Calculated properties

substitutional Ni on the Se site in freestanding 2H-WSe<sub>2</sub> monolayer by HSE06 hybrid DFT (remark: such values missed their lab check) => transition level above valence band (+1/0) 0.25 eV, transition level below conduction band (+1/0) 1.83 eV, transition level relative to the vacuum level (+1/0) -5.22 eV, transition level above valence band (0/-1) 1.72 eV, transition level below conduction band (0/-1) 0.36 eV, transition level relative to the vacuum level (0/-1) -3.76 eV
Au1 Zr2 in #139, at the r2SCAN equilibrium geometry by r2SCAN with spin–orbit coupling + Boltzmann transport with a constant mean free path (remark: the same calculation in r2SCAN missed its lab check; the lattice has imaginary phonons at 295 K in one or more functionals) => ordinary weak-field Hall coefficient at 295 K (negative if electron-like) (field along a) 5.20 ×10⁻¹⁰ m³/C, ordinary weak-field Hall coefficient at 295 K (negative if electron-like) (field along c) 1.42 ×10⁻¹⁰ m³/C, ordinary weak-field Hall coefficient at 295 K (negative if electron-like) (averaged over directions) 3.94 ×10⁻¹⁰ m³/C
N dangling bond (backed by two Si) near the interface of nitrided SiO2 on Si0.75Ge0.25(110) strained to Si, 0.3 Å into the amorphous SiO2 from interface 2, total charge 0, reaction: N• + H2 → N-H + H by r2SCAN meta-GGA (remark: one path at one site in one model; the released atom ends up bonded, not free; the reactants have a lower arrangement; not checked against measurements) => forward barrier 0.61 eV, reaction energy (final less initial state) -0.89 eV
amorphous Ga-Zn oxide (Ga:Zn = 1:5), Ga atom (bonded to 4 O; 3.32 Å from the defect) at interstitial H (charge -1; as H on metal; nearest metals Zn at 1.6 Å, Zn at 1.8 Å, Zn at 2.6 Å, Ga at 2.9 Å and Zn at 3.2 Å) by LAK on r2SCAN geometries (remark: such values missed their lab check; a learned potential made the glass; usually not the lowest form at this charge) => quadrupole coupling C_Q of ⁷¹Ga -12.8 MHz
gas-phase oxidative addition Pt(CH3)2(cod) + HCl → PtH(CH3)2(cod)Cl, cod: 1,5-cyclooctadiene by transition-state theory with Eckart tunneling on ωB97M-V//ωB97X-D3(BJ) (remark: this method missed its lab check on rates; may be far slower at low pressure) => log10 of the reaction probability per collision (100 °C, high-pressure limit) -18.0, log10 of the reaction probability per collision (200 °C, high-pressure limit) -15.0, log10 of the reaction probability per collision (300 °C, high-pressure limit) -13.0, log10 of the reaction probability per collision (400 °C, high-pressure limit) -11.6
quartz (SiO<sub>2</sub>) in #154, B<sub>Si</sub>-B<sub>Si</sub> pair, charge -1, C1 symmetry, local vibrational mode: the 3rd highest of 3, shared by the defect's B and B, in a phonon gap by r2SCAN meta-GGA (remark: its lab check passed, but had no case like this; may lie within the host's longitudinal optical band) => isotope shift of the harmonic wavenumber (¹⁰B in place of ¹¹B at both of the defect's B) 21.5 cm-1
gas-phase reaction GaH2(NMe2) → GaH2 + NMe2 by a collision-limit estimate on ωB97M-V//PBE0-D3(BJ) (remark: not checked against measurements) => log10 of an upper bound on the high-pressure rate constant in s⁻¹ (200 °C) -17.7, log10 of an upper bound on the high-pressure rate constant in s⁻¹ (300 °C) -11.4, log10 of an upper bound on the high-pressure rate constant in s⁻¹ (400 °C) -6.9
C in #227, tensile loading in the [100] direction, uniaxial stress state by r2SCAN meta-GGA (remark: this method missed its lab check) => ideal tensile strength (first peak of the true stress) 214.0 GPa, ratio of the ideal strength to the Young's modulus 0.196
Sr/Hf co-substituted wurtzite AlN with cation-site fractions of 25% Sr and 25% Hf, zero stress, one Al<sub>24</sub>Sr<sub>12</sub>Hf<sub>12</sub>N<sub>48</sub> special quasirandom structure (SQS) by r2SCAN+rVV10 => static permittivity perpendicular to c (at fixed strain) 11.96, static permittivity along c (at fixed strain) 14.80
a-In–Ga–Zn–O with cation ratio In:Ga:Zn = 5:1:6, Zn atom (neighbours O at 1.93, 1.98, 2.01, 2.22 and 2.37 Å; nearest metal Zn at 3.03 Å; 3.54 Å from the defect) at interstitial H (charge 0; as H on metal; nearest metals Zn at 1.6 Å, Zn at 1.8 Å, Zn at 2.4 Å, Zn at 3.2 Å and Zn at 3.3 Å) by HSE06 on r2SCAN geometries (remark: a learned potential made the glass; the structure isn't a minimum in HSE06; this form is never the stable one in HSE06) => net s spin on the atom (in its PAW sphere) -0.002 electrons, net p spin on the atom (in its PAW sphere) -0.001 electrons, net d spin on the atom (in its PAW sphere) 0.006 electrons
Pca21-phase HfO<sub>2</sub> in which Zr fills adjacent cation planes normal to b in turn, on 50% of the cation sites, tetragonal-phase-mediated homogeneous ferroelectric switching, Hf<sub>16</sub>Zr<sub>16</sub>O<sub>64</sub> supercell, zero external stress by DFT-LDA (remark: not checked against measurements) => switching barrier 57.3 meV per formula unit, energy of the reversed state relative to the start, with the dopants left in place 0.0 meV per formula unit, spontaneous polarization (half the charge switched along c) 56.5 μC/cm²
gas-phase dissociative electron attachment e⁻ + GaMe2(PH3) → GaMe(PH3) + CH3⁻ by CCSD(T)//ωB97X-D3(BJ) (remark: not checked against measurements) => thermochemical threshold energy at 0 K 1.49 eV
clean Cu<sub>2</sub>O(111) slab, ligand transfer O* + NbF5 → O-NbF4* + F*, which hands F to a top Cu atom (originally bonded to 1 O), 1.24 nm² slab cell by RPBE//r2SCAN+rVV10 (remark: not checked against measurements; its electronic state is in doubt; other bonds change too) => reaction energy (from the separated reactants to the product, at the best site found) -0.59 eV
gas-phase reaction Al(CH3CH(CH3)O)(N(CH3)2)2 → Al(CH3CH(CH3)O)(N(CH3)2) + N(CH3)2 by ωB97M-V//PBE0-D3(BJ) in PySCF (remark: not checked against measurements) => reaction enthalpy at 298 K 390.5 kJ/mol
dissociative attachment of a free electron to TiHF<sub>3</sub> (gas phase, products TiHF<sub>2</sub>⁻ and F) by PBE0-D3(BJ)//ωB97X-D3(BJ) (remark: not checked against measurements) => thermochemical threshold energy at 0 K 4.67 eV
3C-SiC, Rh<sub>Si</sub>, net charge +1 e by r2SCAN + T-matrix (remark: not checked against measurements; the defect's scattering is probably a little low; a weak resonance can come from the cell's size) => resonant phonon-scattering frequency 4.6 THz
H-covered GaN(0001)-2×2 with N adatoms, neutral Ca atom on Ga's site, 1.05 nm² cell by RPBE//r2SCAN+rVV10 (remark: r2SCAN+rVV10 missed its lab check; the polar slab has an unscreened field) => segregation energy from the fifth atomic layer to the top atomic layer (a site that bears an adatom) (negative if favourable) -1.88 eV, segregation energy from the fifth atomic layer to the third atomic layer (negative if favourable) -1.69 eV
bixbyite In<sub>2</sub>O<sub>3</sub> in #206, Hf<sub>In</sub>, 24d Wyckoff site with 6 oxygen neighbors, average site–O distance 2.19 Å by DD-RSH-CAM + a hydrogenic model with r2SCAN's band mass (remark: spin-orbit coupling matters here, and is left out; less sure for a partly filled d or f shell; the host's gap may be too wide; this method missed its lab check) => transition level above valence band (+1/0) 3.65 eV, transition level below conduction band (+1/0) 0.03 eV
amorphous In-Ga oxide (In:Ga = 1:1), In atom (bonded to 5 O at 2.07 to 2.30 Å), defect-free, quenched sample 1 by HSE06 on r2SCAN geometries (remark: such values missed their lab check, which had only other elements; a learned potential made the glass) => quadrupole coupling C_Q of ¹¹⁵In -218 MHz
underdense amorphous InGaZnO<sub>4</sub> of density 5.53 g/cm³, Zn atom (neighbours O at 1.89, 1.99, 2.03 and 2.12 Å; nearest metal Ga at 2.61 Å; 2.71 Å from the defect) at interstitial H (charge 0; as H on metal; nearest metals Zn at 1.7 Å, In at 2.4 Å, Zn at 2.7 Å, Zn at 3.0 Å and Zn at 3.8 Å) by r2SCAN meta-GGA (remark: a learned potential made the glass; the structure isn't a minimum in HSE06; this form is never the stable one in HSE06) => net s spin on the atom (in its PAW sphere) -0.002 electrons, net p spin on the atom (in its PAW sphere) -0.003 electrons, net d spin on the atom (in its PAW sphere) 0.003 electrons
carbon incorporated interstitially at the coincidence phase boundary between (110)-oriented tetragonal WSi<sub>2</sub> and Si-terminated, (111)-oriented cubic (3C) SiC, most stable site, solute coverage 1 atom per 0.71 nm², 4:9 coincidence cell, 0.2° rotation, SiC strained -1.7% and -2.5% by r2SCAN meta-GGA (remark: an idealized interface, with no sites tried inside the SiC) => shortest C-Si distance from the solute 1.81 Å, shortest C-W distance from the solute 2.38 Å, Bader charge of the C solute -2.61 e, Voronoi volume of the C solute 10.6 Å³
diamond cubic Si in Fd-3m, B on Si's site next to interstitial Si, charge 0, spin 1/2, about Cs symmetry, nucleus: Si with 4 Si at 2.32 to 2.35 Å, 6.67 Å from the atom with the most spin by DD-PBE0 on HSE06 geometries (remark: this charge is never the stable one) => net spin on the atom (in its Voronoi cell) 0.021 electrons
aqueous C3H11N2⁺, singlet, protonated at amine N; ligand, in any protonation state: 1,3-diaminopropane by B3LYP-D4/C-PCM with no outer waters => highest harmonic wavenumber 3565 cm-1
unsupported (001) nanosheet comprising 6 cationic layers of m-ZrO<sub>2</sub> (P21/c), surface loading of 1 HCl for every 27 Å² of each face by r2SCAN+rVV10 (remark: not checked against measurements; sensitive to the arrangement of H) => mean cation Bader charge in cation layer 1 (counted from the face with the higher vacuum level) 2.63 e, mean cation Bader charge in cation layer 2 (counted from the face with the higher vacuum level) 2.67 e, mean cation Bader charge in cation layer 3 (counted from the face with the higher vacuum level) 2.67 e, mean cation Bader charge in cation layer 4 (counted from the face with the higher vacuum level) 2.67 e, mean cation Bader charge in cation layer 5 (counted from the face with the higher vacuum level) 2.67 e, mean cation Bader charge in cation layer 6 (counted from the face with the higher vacuum level) 2.63 e